Simulation summary

free-standing (010) slab of monoclinic (P21/c) ZrO2 with 6 cation layers, with 2 NH in place of 2 O per face in a 27 Å² surface unit cell / one-shot HSE06 on r2SCAN+rVV10 orbitals and geometries (remark: not checked against measurements; sensitive to the arrangement of H) / change in ionisation energy from the bare film (from the bulk band edge, mean of both faces) -2.13 eV